crystal  symmetry  system  method  result
Ca$_{4}$RuO$_{6}$  R$\bar{3}$c  -  DFT (r2SCAN)  magnetic moment 0.18 μB/atom
VTi$_{2}$Si$_{3}$C$_{6}$  P3m1  -  WC  volume 11.4 Å³/atom
Mo$_{2}$InC  P6$_{3}$/mmc  -  DFT (r2SCAN)  calculated band gap 0.00 eV
CaBi$_{2}$GeO$_{6}$  R3  -  QSGW  calculated smallest direct gap 5.087 eV; median energy of the optical transitions 8.297 eV
Mg$_{2}$In$_{4}$AlZnSn$_{4}$  I222  under biaxial strain of -1.5% in the (010) plane, other dimensions fixed  hybrid DFT (HSE06)  mean in-plane stress, positive in tension -1.792 GPa
Ag$_{2}$HgSiSTe$_{3}$  Cm  -  MS-PBEl  formation energy -0.16 eV/atom
ScGeNO$_{2}$  I2$_{1}$2$_{1}$2$_{1}$  -  hybrid DFT (HSE06)  density 5.362 g/cm³; mean distance to the nearest neighbour 1.953 Å; lattice constant a 5.112 Å; lattice constant b 5.232 Å; lattice constant c 7.577 Å; mean distance from the Ge site to its 6 nearest neighbours 1.943 Å
Ti2TaNbCo12  P4/mmm  -1.6% uniaxial strain along [100]  DFT-PBEsol  volume 11.2 Å³/atom